formula & space group & case & functional & calculated minimum direct band gap [eV] \\
\hline
C$_{3}$Si & P3m1 & +3.6% shear deformation between [0001] and [1$\bar{1}$00] & GGA-PBEsol & 3.381 \\
PbCd5S3Se3 & Cm & +0.75% shear strain between [100] and [010] & optB88-vdW & 1.164 \\
SnZnO2 & P4mm & at 1 GPa & PBE+D3(BJ) & 1.000 \\
InAl$_{5}$N$_{6}$ & P31m & - & PBE+D3(BJ) & 3.035 \\